Calculated properties

GW (G0W0@LDA) run on zinc-blende CHf [#216] (remark: doubtful: the step to a band edge, which was taken from another method's bands, may not hold here) finished: calculated band gap E_g = 0.7 eV
PW91 run on trigonal C₂HfNTi₂ [#164] finished: calculated band gap E_g = 0.0 eV
PET-OMat-S (machine-learned potential) run on monoclinic indium gallium aluminum phosphide (InGaAl₂P₄) [#8], -4.5% (001) biaxial strain finished: strain-induced change in total energy = 39.38 meV per atom, mean biaxial stress (tension positive) = -6.576 GPa
r2SCAN run on SnGe7Si2 [R3m], +2.25% biaxial strain in the (0001) plane (remark: doubtful) finished: near-Fermi-level density of states (DOS, window half-width ≈ 0.2 eV) = 0.021 states/eV per atom